{"formula": "monoclinic Y6AsN2S2", "sg": "C2/m, #12", "xc": "HSE06", "density of states within about 0.4 eV of the Fermi level [states/eV per atom]": 0.320}
{"formula": "hexagonal GaCu2Zr", "sg": "P6_3/mmc, #194", "case": "(10-10) face, 10.8 Å thick", "xc": "HSE06", "remark": "doubtful: it includes the strain energy of another functional's geometry", "surface energy [J/m²]": 2.11}
{"formula": "Cu2SnCl6", "sg": "R-3", "xc": "LDA", "remark": "doubtful: it includes the strain energy of another functional's geometry", "energy of formation [eV per atom]": -0.87}
{"formula": "stannite Cu2CdGeSe4", "sg": "I-42m", "case": "(100) surface, 11.5 Å film", "xc": "PBEsol", "surface energy [J/m²]": 0.68}
{"formula": "orthorhombic CuZrLa", "sg": "Cmcm, #63", "case": "(001) face, 4.9 Å thick", "xc": "PBEsol", "surface energy [J/m²]": 1.23}
{"formula": "W2B3", "sg": "Imm2", "case": "(010) surface, 12.3 Å film", "xc": "r²SCAN", "density of states within about 0.2 eV of the Fermi level [states/eV per atom]": 0.360}
{"formula": "monoclinic In8P4As3Sb", "sg": "Cm, #8", "case": "Cd atom occupying an In lattice site (site 7 of 8), 1 out of 16", "xc": "r²SCAN", "substitution energy [eV]": 0.69}
{"formula": "orthorhombic Ca2Sr2S3O", "sg": "Imm2, #44", "xc": "vdW-DF-C09", "mean electron mass [electron masses]": 0.40}
{"formula": "orthorhombic CrTi2CN2", "sg": "Immm, #71", "xc": "HSE06", "calculated band gap [eV]": 0.00}
{"formula": "TiTaSb", "sg": "I4/mmm", "case": "neutral Ti vacancy, 30-atom cell, from the pure elements", "xc": "TM", "remark": "doubtful: it includes the strain energy of another functional's geometry", "defect formation energy [eV]": 1.60}
{"formula": "tetragonal AlAu2Ti5", "sg": "I4/mmm, #139", "xc": "r²SCAN+SOC", "remark": "doubtful: it includes the strain energy of another functional's geometry", "energy of formation [eV per atom]": -0.39}
{"formula": "monoclinic CoBaSe2O8", "sg": "C2/m, #12", "xc": "B3PW91", "net moment [μB per atom]": 0.25}